{"compound": "zinc-blende AlP(110) slab", "system": "7.7 Å thin film", "method": "HSE06@PBE", "computed smallest direct gap [eV]": 2.553, "measured": "bulk AlP (F-43m): smallest direct gap 3.62 eV"}
{"compound": "orthorhombic SnGeO4", "space_group": "No. 65", "method": "SevenNet-l3i5 (machine-learned potential)", "volume [A^3/atom]": 11.2}